First-principles data

- forsterite (Mg₂SiO₄): DFT-PBEsol largest Mg–ligand distance in the first coordination shell 2.207 angstrom
- ordered Mg₀.₂Cd₀.₆Zn₀.₂Te (space group Cm), -1% biaxial strain in the (001) plane: DFT-r2SCAN largest Mg–ligand distance in the first coordination shell 2.800 angstrom, lattice strain perpendicular to the (001) planes 1.099 %
- MgZn₂O₃ (space group Cmc2₁): DFT-PBE largest Mg–ligand distance in the first coordination shell 1.996 angstrom
- ordered Mg₀.₄Zn₀.₆O (space group Imm2), -1% biaxial strain in the (001) plane: DFT-r2SCAN largest Mg–ligand distance in the first coordination shell 1.966 angstrom, lattice strain perpendicular to the (001) planes 1.469 %
- ordered Mg₀.₂₅Zn₀.₇₅O (space group Cm), +1% uniaxial strain along [001]: DFT-PBE largest Mg–ligand distance in the first coordination shell 1.998 angstrom, average Poisson strain -0.348 %
- MgH₂MoO₅ (space group P1̄), -1% uniaxial strain along [001]: DFT-PBE largest Mg–ligand distance in the first coordination shell 2.146 angstrom, average Poisson strain 0.190 %
- MgSiO₃ (space group Cm), +1.5% biaxial strain in the (100) plane: DFT-PBEsol largest Mg–ligand distance in the first coordination shell 2.364 angstrom, lattice strain perpendicular to the (100) planes -2.874 %
- ordered Mg₀.₇₅Zn₀.₂₅O (space group Imm2): DFT-PBE largest Mg–ligand distance in the first coordination shell 2.155 angstrom
- orthorhombic MgSiN₂, -1% biaxial strain in the (010) plane: DFT-PBEsol largest Mg–ligand distance in the first coordination shell 2.113 angstrom, lattice strain perpendicular to the (010) planes 0.906 %
- ordered Mg₁.₅Zn₁.₅Al₂N₄ (space group C2), +3% uniaxial strain along [010]: DFT-r2SCAN largest Mg–ligand distance in the first coordination shell 2.304 angstrom, average Poisson strain -1.252 %
- Mg4Se3Te (space group Cm), -1.5% biaxial strain in the (001) plane: DFT-PBEsol largest Mg–ligand distance in the first coordination shell 2.744 angstrom, lattice strain perpendicular to the (001) planes 1.669 %
- MgZnGeO4 (space group I212121), -1.2% uniaxial strain along [010]: DFT-PBE largest Mg–ligand distance in the first coordination shell 1.985 angstrom, average Poisson strain 0.424 %
- ordered Mg₀.₅Zn₀.₅S₀.₅Se₀.₅ (space group Pmm2), -1% uniaxial strain along [001]: DFT-PBE largest Mg–ligand distance in the first coordination shell 2.561 angstrom, average Poisson strain 0.384 %
- Mg₃SnSe₂Te₂ (space group Pmmm): DFT-r2SCAN largest Mg–ligand distance in the first coordination shell 2.996 angstrom
- ordered Mg₀.₁₂₅Zn₀.₈₇₅Te (space group Pm), +2.4% uniaxial strain along [100]: DFT-PBEsol largest Mg–ligand distance in the first coordination shell 2.769 angstrom, average Poisson strain -0.673 %
- ordered Mg₀.₂₅Cd₀.₅Zn₀.₂₅O (space group Pm), +3% uniaxial strain along [001]: DFT-PBEsol largest Mg–ligand distance in the first coordination shell 1.998 angstrom, average Poisson strain -1.732 %
- MgZnO2 (space group Pmc21), +2% uniaxial strain along [100]: DFT-r2SCAN largest Mg–ligand distance in the first coordination shell 1.981 angstrom, average Poisson strain -0.757 %
- Mg3Zn2O5 (space group C2/m), -0.8% biaxial strain in the (001) plane: DFT-PBE largest Mg–ligand distance in the first coordination shell 2.148 angstrom, lattice strain perpendicular to the (001) planes 0.629 %
- MgCuPCl (space group Pmm2), at 6 GPa: DFT-PBE largest Mg–ligand distance in the first coordination shell 2.415 angstrom, (V − V0)/V0 -14.07 %
- ordered Mg₀.₅Hg₀.₅Se (space group Pm), -0.5% biaxial strain in the (001) plane: DFT-PBEsol largest Mg–ligand distance in the first coordination shell 2.573 angstrom, lattice strain perpendicular to the (001) planes 0.510 %
- Mg₆O₅S (space group P2/m), -0.75% uniaxial strain along [010]: DFT-PBEsol largest Mg–ligand distance in the first coordination shell 2.358 angstrom, average Poisson strain 0.171 %
- ordered Mg₀.₂Cd₀.₄Zn₀.₄Te (space group Imm2), -1% biaxial strain in the (001) plane: DFT-PBEsol largest Mg–ligand distance in the first coordination shell 2.773 angstrom, lattice strain perpendicular to the (001) planes 1.230 %
- MgAl₃ (space group Cmmm), -1.5% biaxial strain in the (001) plane: DFT-PBEsol largest Mg–ligand distance in the first coordination shell 2.993 angstrom, lattice strain perpendicular to the (001) planes 1.274 %
- PbMgSSe (space group Pm): rev-vdW-DF2 (remark: doubtful) largest Mg–ligand distance in the first coordination shell 3.068 angstrom